Simulation summary

La2Pd2O5 in P42/m, +4.5% shear strain between [001] and [110]; r2SCAN; softest optical mode frequency at q = 0 (negative if unstable) 93.64 cm-1; average high-frequency dielectric constant 6.571; static refractive index n(0) averaged over directions 2.563
ZnY2GeO6 in R-3; PET-OMat-S (machine-learned potential); softest optical mode frequency at q = 0 (negative if unstable) 121.8 cm-1
LiZrCu4 in F-43m, shear strain of +3% between the [110] and [001] directions; PET-MAD-S 1.6 (machine-learned potential); softest optical mode frequency at q = 0 (negative if unstable) 117.9 cm-1
Ba2PbSnSe3S in Pm, uniaxial [001] strain of +2%; PET-OMat-S (machine-learned potential); softest optical mode frequency at q = 0 (negative if unstable) 27.53 cm-1
Li4IrO4 in C2/m; r2SCAN (remark: not the ground state); softest optical mode frequency at q = 0 (negative if unstable) -139.5 cm-1
NaAcSbH in P-6m2, -1% uniaxial strain along [0001]; PBEsol; softest optical mode frequency at q = 0 (negative if unstable) 70.68 cm-1
MgAl2Se4 in I-42m; r2SCAN+D3(BJ); softest optical mode frequency at q = 0 (negative if unstable) 94.22 cm-1; mean phonon thermal conductivity κ_ph at a temperature of 300 K 12.89 W/m-K; κ_ph(300 K) perpendicular to the c axis 15.66 W/m-K; lattice thermal conductivity in the c direction at room temperature 7.355 W/m-K; average lattice thermal conductivity of the isotopically pure crystal at room temperature 13.68 W/m-K
Ti2Cr in Cmcm, +2.4% uniaxial strain along [010], other dimensions held; PBEsol; softest optical mode frequency at q = 0 (negative if unstable) 116.5 cm-1